DFT results

Q: What does r2SCAN give for Co₅Ga₆ (space group Immm) (under uniaxial strain of +2% in the [100] direction, other dimensions fixed) (remark: doubtful: the average over energy may be far from the value at the Fermi level itself, and can even change the other way)?
A: The DOS near EF (about ±0.4 eV) is 0.483 states/eV per atom.

Task: estimate the r2SCAN result for AuCu3-type YPd₃ (in the NpPd₃ lattice).
Answer: DOS near EF (about ±0.4 eV) 0.489 states/eV per atom

Task: estimate the HSE06 result for MnIr₃ (space group I4/mmm) (↑↑↓).
Answer: DOS near EF (about ±0.4 eV) 0.519 states/eV per atom, spin polarisation near the Fermi level 6.62 % and maximum site-projected spin moment 3.936 Bohr magnetons

Q: What does LDA give for Mo₄TiSTe₉ (space group Cm)?
A: The DOS near EF (about ±0.4 eV) is 0.395 states/eV per atom.

Q: What does LDA give for Mn₅FePt₂Ni₈ (space group P1̄) ((001) biaxial strain, ε = -3%) (remark: doubtful)?
A: The DOS near EF (about ±0.4 eV) is 1.290 states/eV per atom, the spin polarisation near the Fermi level is 13.14 % and the maximum site-projected spin moment is 2.489 Bohr magnetons.

Q: What does vdW-DF2 give for BaCaMnCoO5 (space group I4/mmm) (+2% uniaxial strain along [001])?
A: The DOS near EF (about ±0.4 eV) is 0.501 states/eV per atom, the spin polarisation near the Fermi level is -44.38 % and the maximum site-projected spin moment is 3.070 Bohr magnetons.

Q: What does vdW-DF-C09 give for InC₄S₂F₂ (space group P1̄)?
A: The DOS near EF (about ±0.4 eV) is 0.119 states/eV per atom.

Task: estimate the MGGAC result for Nb3Co8Pt (space group P3m1).
Answer: DOS near EF (about ±0.4 eV) 1.013 states/eV per atom, spin polarisation near the Fermi level -29.36 % and maximum site-projected spin moment 1.876 Bohr magnetons

Q: What does PBEsol give for Ti₃Ru₄Ni₂Al₃ (space group P3̄m1) (remark: doubtful: the average over energy may be far from the value at the Fermi level itself, and can even change the other way)?
A: The DOS near EF (about ±0.4 eV) is 0.445 states/eV per atom.

Q: What does LDA+U give for La₂NiAlO₆ (space group R3̄) (FM)?
A: The DOS near EF (about ±0.4 eV) is 0.232 states/eV per atom, the spin polarisation near the Fermi level is 93.24 % and the maximum site-projected spin moment is 1.385 Bohr magnetons.

Q: What does PBEsol give for HfZrTi₂Pd₄Cu₄Ga₄ (space group I4̄2m) (under 5 GPa pressure)?
A: The DOS near EF (about ±0.4 eV) is 0.416 states/eV per atom.

Q: What does PBEsol give for Sc₂Ti₂Ni₇Pd₅ (space group I4̄2m) ((001) biaxial strain, ε = -1.5%)?
A: The DOS near EF (about ±0.4 eV) is 0.730 states/eV per atom, the strain energy per atom is 4.945 meV/atom and the ⟨σ∥⟩ (tension positive) is -4.027 GPa.